rhombohedral barium titanate, point defect Ag_Ti by DD-RSH-CAM -> distance from the Ag atom to its nearest neighbour, O (charge -3) 2.28 Å, displacement of the Ag atom from the lattice site (charge -3) 0.10 Å
Pb2ZrTiO6 [R3m], interstitial Ag by r²SCAN (remark: this charge state isn't settled) -> distance from the Ag atom to its nearest neighbour, O (charge +6) 1.99 Å, distance from the Ag atom to its nearest neighbour, O (charge +5) 1.99 Å, distance from the Ag atom to its nearest neighbour, O (charge +3) 2.00 Å, distance from the Ag atom to its nearest neighbour, O (charge +2) 2.15 Å, distance from the Ag atom to its nearest neighbour, O (charge +1) 2.26 Å, distance from the Ag atom to its nearest neighbour, O (charge -1) 2.33 Å
zircon (ZrSiO4), point defect Ag_Si by HSE -> distance from the Ag atom to its nearest neighbour, O (charge -1) 1.86 Å, displacement of the Ag atom from the lattice site (charge -1) 0.60 Å, distance from the Ag atom to its nearest neighbour, O (charge -2) 1.91 Å, displacement of the Ag atom from the lattice site (charge -2) 0.64 Å, distance from the Ag atom to its nearest neighbour, O (charge -3) 1.99 Å, displacement of the Ag atom from the lattice site (charge -3) 0.86 Å
ferroelectric LiNbO3 [R3c], Ag on Li's site by r²SCAN -> distance from the Ag atom to its nearest neighbour, O (charge +4) 2.00 Å, displacement of the Ag atom from the lattice site (charge +4) 0.19 Å, distance from the Ag atom to its nearest neighbour, O (charge +3) 2.02 Å, displacement of the Ag atom from the lattice site (charge +3) 0.12 Å, distance from the Ag atom to its nearest neighbour, O (charge +1) 2.11 Å, displacement of the Ag atom from the lattice site (charge +1) 0.06 Å